Simulation summary

| crystal | space group | case | theory | γ_surf [J m-2] |
|---|---|---|---|---|
| cubic PdFe₃(110) slab | Fm-3m, cubic | - | DFT-r2SCAN | 2.01 |
| orthorhombic In₃Sr₇N₂(110) slab | Cmmm, orthorhombic | - | DFT-r2SCAN | 0.61 |
| orthorhombic InSmS₃(100) slab | Pnma, orthorhombic | - | DFT-r2SCAN | 0.29 |
| monoclinic Cd₄GeSe₆(100) slab | Cc, monoclinic | - | r²SCAN+rVV10 | 0.43 |
| cubic Ag₃Li(211) slab | Pm-3m, cubic | - | DFT-r2SCAN | 0.95 |
| orthorhombic Ni₄LaSi(010) slab | Cmmm, orthorhombic | spin polarization neglected | DFT-r2SCAN | 1.71 |
| triclinic TeSe₃O(001) slab | P1, triclinic | - | r²SCAN+rVV10 | 0.24 |
| monoclinic Rh₂Sr₂Si(110) slab | C2/c, monoclinic | - | DFT-r2SCAN | 0.84 |